Calculated properties

optB88-vdW gives W substituting for Mo in beta-MoB2 (R-3m) (1 in 8) (remark: doubtful: it includes the strain energy of another functional's geometry) a substitution energy of 0.3 eV. r²SCAN gives a neutral missing Rh atom in hexagonal Cr2RhN (chromium rhodium nitride) (#187) (cell size N_atoms = 36) a mean outward shift of the defect site's first shell of neighbours of -0.003 Å and a largest shift of a host atom of 0.042 Å. optB88-vdW gives a neutral H interstitial in YRu2Zn2C (P4/mmm) (24-atom cell) a density of states within about 0.4 eV of the Fermi level of 0.436 states/eV per atom. LDA predicts that the (10-10) facet of hexagonal MgAg3Zn3 intermetallic (#176) (13.0 Å thick film) has a work function of 4.3 eV. PET-OMat-S (machine-learned potential) predicts that monoclinic Pt2AuAg8 intermetallic (#12) has a volume of 17 Å³ per atom. HSE12 predicts that the (101) facet of tetragonal Zr4PtSi (zirconium platinum silicide) (#124) (8.3 Å thick film) (remark: doubtful: it includes the strain energy of another functional's geometry) has a surface energy of 2.0 J/m². SevenNet-0 (machine-learned potential) predicts that a neutral Nb-on-Fe antisite (site 2 of 3) in Ta2NbFe9 (R-3m) (36-atom cell, from the pure elements) has a defect formation energy of 0.5 eV. r²SCAN gives a neutral missing vanadium atom (next to 6 Cr, 2 Ru and 6 V) in orthorhombic V4Cr3Ru intermetallic (#47) (pure-element reservoirs, 32-atom supercell) a defect formation energy of 4.2 eV. LDA gives the (0001) hcp cobalt metal surface (13.9 Å thick film) a density of states within about 0.2 eV of the Fermi level of 0.890 states/eV per atom, a spin polarisation near the Fermi level of -53.63 %, a largest spin moment on one atom of 1.682 μB, a magnetocrystalline anisotropy (positive for an easy axis) of 0.028 meV/atom, a magnetocrystalline anisotropy per area of the film (positive for an easy axis) of 0.616 mJ/m² and an orbital moment of the most magnetic element of 0.066 μB. EAM (force field) predicts that the (0001) surface of Ti2Mo5 (R-3m) (19.1 Å film) has a surface energy of 2.5 J/m². LDA gives substitutional I on the Te site in monoclinic Ge4S2SeTe (#9) (substitution level 1/4) a theoretical widest gap near the Fermi level of 0.590 eV and a theoretical gap between filled and empty levels of 0.000 eV. r²SCAN gives substitutional Se on the As site in orthorhombic MgSiPAs (#24) (substitution level 1/10) a substitution energy of 0.5 eV. HISS+SOC gives WCr5 (P-1) a theoretical band gap of 0.0 eV. SevenNet-0 (machine-learned potential) predicts that substitutional Nb on the Sc site in tetragonal Sc2MoSi2 (scandium molybdenum silicide) (#127) (substitution level 1/12) has a substitution energy of 0.0 eV. LDA predicts that a neutral In vacancy in Ba2Pd3In (R-3m) (24-atom cell, from the pure elements) (remark: doubtful: it includes the strain energy of another functional's geometry) has a defect formation energy of 2.0 eV. PET-OMat-S (machine-learned potential) gives the (110) surface of TmVO4 (I41/amd) (7.5 Å film) a surface energy of 0.8 J/m². PET-OMat-S (machine-learned potential) predicts that Ti2Rh2ZnCu (C2/m) has a bulk modulus of 154 GPa. r2SCAN+D3(BJ)-ATM predicts that substitutional S on the Se site in rhombohedral YScSe2 (yttrium scandium selenide) (#166) (substitution level 1/14) has a substitution energy of -0.8 eV. r2SCAN+rVV10 gives Ti6Fe2CoIr3 (I4mm) (remark: doubtful: it includes the strain energy of another functional's geometry) an energy of mixing from Ti3FeIr2 and Ti3FeCo2 in the P4/mmm structure of -49.60 meV/atom. GGA-PBEsol gives tetragonal Fe3Ni4Ga intermetallic (#139) (remark: without LO-TO splitting) a top optical phonon of 293 cm⁻¹. LDA gives Ba3SrSi8 (P-3m1) a theoretical band gap of 0.0 eV. r²SCAN predicts that Au substituting for Co in BaCoGa4 (Pmma) (1 in 4) has a density of states within about 0.4 eV of the Fermi level of 0.376 states/eV per atom. r2SCAN+rVV10 gives a sheet of CoTeI (C2/m) (2 layers) a mean distance to the nearest neighbour of 2.553 Å, a height between the outermost atoms of 9.351 Å and a mean spacing of the layers of 6.329 Å. r²SCAN gives the (110) facet of cubic Rb2AgNiF6 (rubidium silver nickel fluoride) (#225) (5.9 Å thick film) a net moment of 0.1 μB per atom. GFN1-xTB (tight binding) predicts that a neutral missing B atom (site 3 of 5) in rhombohedral B5SbAs4 (#160) (cell size N_atoms = 30) has a theoretical widest gap near the Fermi level of 0.373 eV and a theoretical gap between filled and empty levels of 0.000 eV. r²SCAN predicts that triclinic Cs2AlGaC4O12 (#2) has a mean electron mass of 1.35 electron masses. GGA-PBEsol gives substitutional Si on the Al site in tetragonal FePdAl2 intermetallic (#123) (substitution level 1/16) a density of states within about 0.4 eV of the Fermi level of 0.380 states/eV per atom. PET-MAD-S 1.6 (machine-learned potential) predicts that orthorhombic Ti4Pt2Si3Ge (#38) has a bulk modulus of 151 GPa. N12 predicts that substitutional Pb on the Sb site (site 2 of 3) in orthorhombic Ba2YPd3Sb4 (barium yttrium palladium antimonide) (#21) (substitution level 1/12) (remark: doubtful: it includes the strain energy of another functional's geometry) has a substitution energy of 0.7 eV. GGA-PBEsol gives Sb substituting for Ge (8-fold site) in Pd25Ge9 (P-3) (1 in 9) a substitution energy of 0.4 eV. GGA-PBEsol gives substitutional Zr on the Np site in tetragonal YNpSb2 (yttrium neptunium antimonide) (#123) (substitution level 1/8) a substitution energy of -1.4 eV. HISS gives the (001) PbFCl-type NdSF surface (6.8 Å thick film) a largest spin moment on one atom of 2.935 μB.